{"formula": "monoclinic HfO2", "sg": "No. 14", "case": "pair made of H at an interstitial site and a Ta-on-Hf substitution, charge +1, spin 1/2, about C1 symmetry, nucleus: Hf with 7 O at 2.04 to 2.24 Å, 3.41 Å from the atom with the most spin", "xc": "DD-PBE0 on HSE06 geometries", "remark": "hardly checked against measurements for such a metal; this charge is never the stable one; the isotropic part lacks core polarization", "A_iso(¹⁷⁷Hf) [MHz]": 8.84, "¹⁷⁷Hf anisotropic hyperfine parameter b (A∥ = a + 2b) [MHz]": -0.21}